NbIr3 (Pm-3m) / r²SCAN+SOC / density of states within about 0.4 eV of the Fermi energy: 0.410 states/eV per atom